Compound	Symmetry	Case	Functional	Remark	Result
beta-silicon nitride	P63/m, no. 176	nitrogen vacancy defect (v_{N}), lowest formation energy configuration for each q	DFT (r2SCAN)	not checked against measurements	lowest principal value of the defect elastic dipole, q = -1, Fermi energy at the valence-band maximum (expansion positive) -17.0 eV; intermediate principal value of the force dipole tensor (elastic dipole, positive for dilation of the crystal) in the -1 charge state, EF at the valence band top -6.3 eV; largest principal elastic dipole component, q = -1, Fermi level referenced to and set at the VBM (positive sign for lattice dilation) 12.6 eV
4H-silicon carbide	-	hydrogen-nitrogen pair (H_{i}–N_{i}), lowest formation energy configuration for each q	DFT (r2SCAN)	not checked against measurements	lowest eigenvalue of the elastic dipole tensor in charge state 0 (positive for lattice expansion) 9.4 eV; middle principal value of the elastic dipole tensor Pij at q = 0 (positive = expands the crystal) 10.3 eV; highest principal component of the elastic dipole tensor, P_max (charge state 0, positive for expansion of the host) 35.0 eV
α-Al2O3	R-3c	Hf on Al's site, in its lowest form at each charge	hybrid DFT (HSE06)	not checked against measurements	lowest principal value of the defect elastic dipole, q = -1, Fermi energy at the valence-band maximum (expansion positive) 14.9 eV; intermediate principal value of the force dipole tensor (elastic dipole, positive for dilation of the crystal) in the -1 charge state, EF at the valence band top 34.3 eV; largest principal elastic dipole component, q = -1, Fermi level referenced to and set at the VBM (positive sign for lattice dilation) 34.3 eV
HfO2	Pca21	interstitial H next to interstitial O, in its lowest form at each charge	DFT (r2SCAN)	not checked against measurements	lowest principal value of the defect elastic dipole, q = -3, Fermi energy at the valence-band maximum (expansion positive) 4.7 eV; intermediate principal value of the force dipole tensor (elastic dipole, positive for dilation of the crystal) in the -3 charge state, EF at the valence band top 18.5 eV; largest principal elastic dipole component, q = -3, Fermi level referenced to and set at the VBM (positive sign for lattice dilation) 26.6 eV
IGZO	P2/m, no. 10	lithium-zinc pair (Li_{Zn}–Zn_{Ga}), cation-ordered supercell, global-minimum configuration found per charge state	hybrid DFT (HSE06)	the supercell may bias an open shell's anisotropy; not checked against measurements	lowest principal value of the defect elastic dipole, q = -1, Fermi energy at the valence-band maximum (expansion positive) 0.3 eV; intermediate principal value of the force dipole tensor (elastic dipole, positive for dilation of the crystal) in the -1 charge state, EF at the valence band top 2.5 eV; largest principal elastic dipole component, q = -1, Fermi level referenced to and set at the VBM (positive sign for lattice dilation) 3.0 eV
gallium nitride	-	scandium replacing gallium (Sc_{Ga}), lowest formation energy configuration for each q	hybrid DFT (HSE06)	not checked against measurements	lowest eigenvalue of the elastic dipole tensor in charge state 0 (positive for lattice expansion) 5.1 eV; middle principal value of the elastic dipole tensor Pij at q = 0 (positive = expands the crystal) 7.9 eV; highest principal component of the elastic dipole tensor, P_max (charge state 0, positive for expansion of the host) 7.9 eV
silicon	-	vacancy-chlorine pair (v_{Si}–Cl_{i}), lowest formation energy configuration for each q	DD-r2SCAN	-	lowest principal value of the defect elastic dipole, q = +2, Fermi energy at the valence-band maximum (expansion positive) 4.3 eV; intermediate principal value of the force dipole tensor (elastic dipole, positive for dilation of the crystal) in the +2 charge state, EF at the valence band top 7.9 eV; largest principal elastic dipole component, q = +2, Fermi level referenced to and set at the VBM (positive sign for lattice dilation) 8.6 eV
quartz (silica)	P3221, no. 154	vanadium replacing silicon, lowest formation energy configuration for each q	DD-r2SCAN	the supercell may bias an open shell's anisotropy; not checked against measurements	lowest principal value of the defect elastic dipole, q = -1, Fermi energy at the valence-band maximum (expansion positive) 0.8 eV; intermediate principal value of the force dipole tensor (elastic dipole, positive for dilation of the crystal) in the -1 charge state, EF at the valence band top 2.8 eV; largest principal elastic dipole component, q = -1, Fermi level referenced to and set at the VBM (positive sign for lattice dilation) 7.5 eV